Computed values

When Ca4GeTe4S (space group I4) is calculated with TASK, the m_h* (harmonic average over directions) is 0.743 m0.

When Rh incorporated on the In sublattice (site 2 of 2) in epsilon-indium monoselenide (space group No. 187) (1 in 16) is calculated with DFT (r2SCAN) (remark: doubtful: it includes the strain energy of another functional's geometry), the substitutional energy is 2.29 eV.

We ran hybrid DFT (HSE06) on the In4N3As(11-20) surface (space group No. 156) (7.3 Å film) and found that its E_vac − E_VBM is 5.12 eV.

We ran r2SCAN+D3(BJ) on ilmenite cadmium metastannate (space group No. 148) and found that its computed widest DOS gap near the Fermi level E_F is 1.847 eV and its computed electronic gap between occupied and empty levels is 1.847 eV. Experimentally, it has a band gap of 3.07 eV (ilmenite).

When Cl substituting for Se (site 4 of 4) in TiSnPt2Se8 (space group P-1) (1 in 16) is calculated with rVV10, the density of electronic states g(E) within roughly 0.4 eV on either side of the Fermi level is 0.317 states/eV per atom.

When the RuRh2Pd(11-20) surface (space group No. 166) (9.4 Å film) is calculated with hybrid DFT (HSE06) (remark: doubtful: it includes the strain energy of another functional's geometry), the surface energy σ is 2.48 J/m2.

When an atomically thin sheet of AsP3 (space group No. 8) (2 layers) is calculated with HSE06+D3(BJ) (remark: doubtful), the E_vac − E_VBM is 6.20 eV.

We ran rigid-ion Morse (force field) on SrCaGe4O10 (space group P1) (remark: doubtful) and found that its polycrystalline transverse sound velocity is 3.191 km/s and its Debye temperature Θ_D from the average sound velocity is 464.2 K.

When a neutral vacant O site (site 2 of 3) in IrAgBi2O8 (space group No. 10) (24-atom cell) is calculated with DFT (r2SCAN), the displacement d_max of the most displaced host atom is 0.384 Å.

When the CuAuSn(100) surface (space group No. 139) (6.1 Å film) is calculated with DFT (PBEsol), the surface energy σ is 0.96 J/m2.

When In substituting for Cd in BaCdOSe (space group P63mc) (1 in 8) is calculated with r2SCAN+D4, the substitutional energy is 0.85 eV.

We ran DFT (PBEsol) on Cr2Pd3Pt5 (space group Pm) (remark: not the ground state) and found that its volume is 14.4 A^3/atom.